crystal; symmetry; method; remark; E_f [eV/atom]; lab value
Bi3Hf4Zn4Sb; I4mm; DFT-r2SCAN; -; -0.25; -
Hf3ZrO8; P-43m; DFT-PBEsol; -; -3.50; -
CuNiCaSi2; I-4m2; SCAN; -; -0.51; -
ZnSc3C; P6_3/m; DFT-PBEsol; -; -0.38; -
Sn3Ge; Fm-3m; vdW-DF-cx; -; 0.06; -
Y2HfN; Immm; r2SCAN+D3(BJ); -; -0.97; -
ZnPtNb; P-6m2; revTPSS; -; -0.49; -
D022 Ni3Ta; I4/mmm; r2SCAN+rVV10; -; -0.34; -
HfNa2F6; P-31m; PET-MAD-S 1.6 (machine-learned potential); -; -3.67; -
OsTi2; P-3m1; SevenNet-l3i5 (machine-learned potential); -; -0.55; -
B4PAsSb2; R3m; DFT-HSE06; -; 0.12; -
Ag2Te; P212121; DFT-PBEsol; -; -0.02; Ag2Te (monoclinic, P21/c): formation enthalpy = -36 kJ/mol (298 K)
Li2GeSSe2; Imm2; DFT-PBEsol; -; -0.77; -
TiHf3CN3; I4mm; TPSS; doubtful: it includes the strain energy of another functional's geometry; -1.68; -
Ag2TiS3; Cc; DFT-PBEsol; -; -0.64; -
ZnHgMg2S4; P3m1; DFT-HSE06; -; -1.08; -
ordered Ga0.625Al0.375Sb; Amm2; DFT (LDA); doubtful: it includes the strain energy of another functional's geometry; -0.14; -
NaLaSrSSe2; Cmcm; DFT-HSE06; -; -1.91; -
AlCd2CuSe4; I-42m; optB88-vdW; doubtful: it includes the strain energy of another functional's geometry; -0.62; -
SnRh3; P6_3/mmc; DFT (LDA); doubtful: it includes the strain energy of another functional's geometry; -0.23; -
NbMo5; P4/mmm; DFT-HSE06; doubtful: it includes the strain energy of another functional's geometry; -0.07; -
Zn2Pt4Mg2B; I4/mmm; DFT-HSE06; doubtful: it includes the strain energy of another functional's geometry; -0.69; -
TlAgCsFrCl6; F-43m; r2SCAN+rVV10+SOC; -; -1.53; -
PdBaN; P4_2/mmc; DFT-HSE06; doubtful: it includes the strain energy of another functional's geometry; -0.41; -